Simulation summary

We ran r²SCAN+rVV10 on two-layer CdBr₂ with antiparallel alignment and atomic planes ordered AbC AcB from bottom to top (sites lettered from the bottom, anions in capitals) and found that its vertical distance between the nearest atomic planes of adjacent layers is 3.181 Å, its wavenumber of the rigid-layer shear mode is 13.3 cm⁻¹ and its LB mode frequency (rigid-layer approximation) is 26.3 cm⁻¹.

We ran optB86b-vdW on a bilayer of α-In2Se3-type In2Te3 (fourfold side down) on α-In2Se3-type In2Te3 (fourfold side up) midway between AcBbA BaAcB and AcBbA CbBaC stacking (sites lettered from the bottom, anions in capitals) (remark: not checked against measurements; sensitive to the choice of valence shells) and found that its vertical distance between the nearest atomic planes of adjacent layers is 3.392 Å.

When a bilayer of GaSe-type Ga2SSe (S-Ga-Ga-Se from the bottom) on H-MoTe2 in AbA BccB stacking (sites lettered from the bottom, anions in capitals, strained to a common lattice) is calculated with optB86b-vdW (remark: not checked against measurements; sensitive to the choice of valence shells), the vertical distance between the nearest atomic planes of adjacent layers is 3.257 Å.

When the AbC AbC-stacked SnSSe/SnS₂ heterobilayer with SnSSe on top, ordered S-Sn-Se from the bottom (sites lettered from the bottom, anions in capitals, strained to a common lattice) is calculated with rev-vdW-DF2 (remark: not checked against measurements; sensitive to the choice of valence shells), the vertical distance between the nearest atomic planes of adjacent layers is 2.853 Å.